Computed values

Calculations on the reaction Hf(NMe2)4 → C8H23HfN4* + H* (by C-H scission; Hf(NMe2)4 = tetrakis(dimethylamido)hafnium) at a full inhibitor layer of 1,3-dimethylimidazol-2-ylidene (bound by IMe → C5H7N2* + ½ H2; 3.4 per nm²), less one molecule per cell, on clean (110) surface of tungsten (in-plane cell area 1.48 nm²) with r²SCAN+rVV10 (remark: not checked against measurements) yield a transition-state level, with the zero of energy at the separated reactants of -0.35 eV, an Ea from the adsorbed state of 0.68 eV, a transition-state destabilization by the inhibitor (positive if raised), inhibited minus uninhibited surface at their respective best sites of 3.27 eV and a ΔEr for forming the adsorbed products from the non-interacting reactants of -1.42 eV.

Calculations on the reaction O-H* + MoO2Cl2 → O-MoO2Cl* + HCl at a full inhibitor layer of hexamethyldisilazane (bound by SiMe3(NHSiMe3) + H* → SiC3H9* + SiC3H11N; 2.7 per nm²), less one molecule per cell, on amorphous Al2O3 with 7.2 OH per nm² (1.11 nm² cell) with rev-vdW-DF2//r²SCAN+rVV10 (remark: not checked against measurements; one patch of a glass that a learned potential made; the slab has a lower form) yield a transition-state level, with the zero of energy at the separated reactants of 0.12 eV, an Ea from the adsorbed state of 1.08 eV, a ΔEr for forming the adsorbed products from the non-interacting reactants of -0.47 eV and an overall energy change of reaction from isolated reactants to isolated products of -0.12 eV.

With HSE06-D3(BJ)//r²SCAN+rVV10, we obtain for the reaction O-H* + MoCp2H2 → O-MoH(C5H5)2* + H2 (MoCp2H2 = bis(cyclopentadienyl)dihydridomolybdenum) at a full inhibitor layer of (dimethylamino)trimethylsilane (bound by SiMe3(NMe2) + H* → SiC3H9* + C2H7N; 2.8 per nm²), less one molecule per cell, on amorphous SiO2 with 4.1 OH per nm² (1.45 nm² cell) (remark: not checked against measurements; a spectator ligand has slipped on or left its metal; one patch of a glass that a learned potential made; the slab has a lower form) a transition-state level, with the zero of energy at the separated reactants of 1.88 eV, an Ea from the adsorbed state of 2.69 eV and a transition-state destabilization by the inhibitor (positive if raised), inhibited minus uninhibited surface at their respective best sites of 1.63 eV.

With HSE06-D3(BJ)//r²SCAN+rVV10, we obtain for the reaction O-H* + HfCl4 → O-HfCl3* + HCl at a full inhibitor layer of ethanol (bound by EtOH + OH* → C2H5O* + H2O; 4.7 per nm²), less one molecule per cell, on a-Ta2O5 slab with 4.7 surface OH per nm² (in-plane cell area 1.27 nm²) (remark: not checked against measurements; one patch of a glass that a learned potential made; the slab has a lower form) a transition-state level, with the zero of energy at the separated reactants of -1.07 eV, an Ea from the adsorbed state of 0.34 eV, a transition-state destabilization by the inhibitor (positive if raised), inhibited minus uninhibited surface at their respective best sites of 0.49 eV, a ΔEr for forming the adsorbed products from the non-interacting reactants of -1.56 eV and an overall energy change of reaction from isolated reactants to isolated products of -1.56 eV.

Calculations on the reaction Zr-O + H2O → Zr-OH + H-O of one molecule with one Zr-O bond in a-ZrSiO4 (for cleavage of one 2.02 Å bond chosen for its low final-state energy, with attack on Zr bound to 6 O and the leaving O bridging 3 Zr at 92° and 159° to the cleaved bond) with r²SCAN+rVV10 (remark: barely checked against measurements; a learned potential made the glass; other bonds change too; probably about 0.2 eV too low, to judge by coupled cluster on molecules; the search is unsure in glasses with a metal; the attacked bond doesn't fully break; a higher saddle may lie on the way) yield a reaction barrier measured from the free molecule and the empty glass of 0.69 eV.

Calculations on the reaction [C5H4N]* + Ru(dmbd)(CO)3 → [C5H4N]Ru(dmbd)(CO)2* + CO (Ru(dmbd)(CO)3 = tricarbonyl(2,3-dimethylbutadiene)ruthenium) at a full inhibitor layer of pyridine (bound by pyridine → C5H4N* + ½ H2; 4.7 per nm²) on clean (111) surface of copper (in-plane cell area 1.48 nm²) with rev-vdW-DF2//r²SCAN+rVV10 (remark: not checked against measurements; from a constrained structure, not a true saddle) yield a transition-state level, with the zero of energy at the separated reactants of 2.43 eV and an Ea from the adsorbed state of 2.88 eV.

Calculations on the reaction [CH3O3S]* + MoCl5 → Cl* + [CH3O3S]MoCl4 at a full inhibitor layer of methanesulfonic acid (bound by MeSO3H + NH2* → CH3SO3* + NH3; 3.4 per nm²), less one molecule per cell, on a-Si3N4 slab terminated by NH2 (4.3 nm⁻²) and NH (4.3 nm⁻²) (in-plane cell area 1.16 nm²) with rev-vdW-DF2//r²SCAN+rVV10 (remark: not checked against measurements; from a constrained structure, not a true saddle; its edge-sharing tetrahedra may be unusually reactive; one patch of a glass that a learned potential made; the slab has a lower form) yield a transition-state level, with the zero of energy at the separated reactants of 1.96 eV and an Ea from the adsorbed state of 2.88 eV.

With rev-vdW-DF2//r²SCAN+rVV10, we obtain for the reaction AlMe2(OiPr) → AlMe(OiPr)* + Me* (AlMe2(OiPr) = isopropoxodimethylaluminium) at a full inhibitor layer of (dimethylamino)trimethylsilane (bound by SiMe3(NMe2) → SiC5H14N* + ½ H2; 1.9 per nm²), less one molecule per cell, on bare Ru(0001) (1.57 nm² cell) (remark: not checked against measurements; an unconfirmed saddle) a transition-state level, with the zero of energy at the separated reactants of -2.15 eV.

With rev-vdW-DF2 on r²SCAN+rVV10 geometries, we obtain for the reaction B-O + HF → B-F + H-O of one molecule with one B-O bond in B- and P-doped silica glass with B:P:Si = 3:2:14 (simulated as Si28B6P4O75) (minimum from a search over such bonds) (remark: barely checked against measurements; the glass is a bond-switching model; probably about 0.2 eV too low, to judge by coupled cluster on molecules; the molecule may have easier ways to react; the attacked bond doesn't fully break) a reaction barrier measured from the free molecule and the empty glass of 0.60 eV.

With optB88-vdW//r²SCAN+rVV10, we obtain for the reaction [C2H3O2]* + RuCp2 → C5H5* + [C2H3O2]Ru(C5H5)* (RuCp2 = bis(cyclopentadienyl)ruthenium) at a full inhibitor layer of acetic acid (bound by AcOH → C2H3O2* + ½ H2; 5.6 per nm²) on bare (100) face of TiN (in-plane cell area 1.78 nm²) (remark: not checked against measurements; from a constrained structure, not a true saddle) a transition-state level, with the zero of energy at the separated reactants of 3.41 eV and an Ea from the adsorbed state of 4.04 eV.

With PBE0-D3(BJ) on r²SCAN+rVV10 geometries, we obtain for the reaction Si-O + HF → Si-F + H-O of one molecule with one Si-O bond in a-Si4O5N2 (average of 3 typical bonds) (remark: barely checked against measurements; a learned potential made the glass; probably about 0.2 eV too low, to judge by coupled cluster on molecules; at some sites the attacked bond doesn't fully break; at some sites a higher saddle may lie on the way) a reaction barrier measured from the free molecule and the empty glass of 1.20 eV and an activation energy relative to the molecule's lowest-energy state next to the bond of 1.54 eV.

With rev-vdW-DF2 on r²SCAN+rVV10 geometries, we obtain for the reaction Mg-O + H2O → Mg-OH + H-O of one molecule with one Mg-O bond in amorphous MgAl2O4 (mean over 3 typical bonds) (remark: barely checked against measurements; a learned potential made the glass; probably about 0.2 eV too low, to judge by coupled cluster on molecules; the search is unsure in glasses with a metal; at some sites the attacked bond doesn't fully break) a reaction barrier measured from the free molecule and the empty glass of 1.38 eV.

With r²SCAN+rVV10, we obtain for the reaction MoCl5 → MoCl4* + Cl* at a full inhibitor layer of isopropanol (bound by iPrOH → C3H7O* + ½ H2; 3.9 per nm²), less one molecule per cell, on bare Mo(110) (1.54 nm² cell) (remark: not checked against measurements; an unconfirmed saddle; the inhibitors move aside, over an unknown barrier) a transition-state level, with the zero of energy at the separated reactants of -6.23 eV.

With r²SCAN+rVV10, we obtain for the reaction [C2H3O2]* + Hf(OtBu)4 → OtBu* + [C2H3O2]Hf(OtBu)3* (Hf(OtBu)4 = tetrakis(tert-butoxo)hafnium) at a full inhibitor layer of acetic acid (bound by AcOH + OH* → C2H3O2* + H2O; 6.7 per nm²), less one molecule per cell, on amorphous HfO2 with 6.7 OH per nm² (1.19 nm² cell) (remark: not checked against measurements; from a constrained structure, not a true saddle; one patch of a glass that a learned potential made; other bonds change too) a transition-state level, with the zero of energy at the separated reactants of 0.58 eV.

With rev-vdW-DF2 on r²SCAN+rVV10 geometries, we obtain for the reaction Si-O + H2O → Si-OH + H-O of one molecule with one Si-O bond in BSG dielectric containing four boron atoms per 15 silicon atoms (represented by Si30B8O72) (average of 3 typical bonds) (remark: barely checked against measurements; the glass is a bond-switching model; probably about 0.2 eV too low, to judge by coupled cluster on molecules; at some sites a higher saddle may lie on the way) a reaction barrier measured from the free molecule and the empty glass of 1.28 eV and an activation energy relative to the molecule's lowest-energy state next to the bond of 1.55 eV.

Calculations on the reaction Si-O + HCl → Si-Cl + H-O of one molecule with one Si-O bond in 7 at.% F-doped silica glass (SiOF) modeled as Si36F8O68 (minimum from a search over such bonds) with rev-vdW-DF2 on r²SCAN+rVV10 geometries (remark: barely checked against measurements; the glass is a bond-switching model; probably about 0.2 eV too low, to judge by coupled cluster on molecules) yield a reaction barrier measured from the free molecule and the empty glass of 0.83 eV.

With optB88-vdW//r²SCAN+rVV10, we obtain for the reaction Ru(tmm)(CO)3 → Ru(tmm)(CO)2* + CO (Ru(tmm)(CO)3 = tricarbonyl(trimethylenemethane)ruthenium) at a full inhibitor layer of aniline (bound by aniline + OH* → C6H6N* + H2O; 2.3 per nm²) on hydroxylated monoclinic ZrO2 (-111) surface with a bridging OH density of 4.5 nm⁻² (in-plane cell area 1.33 nm²) (remark: not checked against measurements) a transition-state level, with the zero of energy at the separated reactants of 1.03 eV, an Ea from the adsorbed state of 2.02 eV, a transition-state destabilization by the inhibitor (positive if raised), inhibited minus uninhibited surface at their respective best sites of 0.40 eV and a ΔEr for forming the adsorbed products from the non-interacting reactants of 0.70 eV.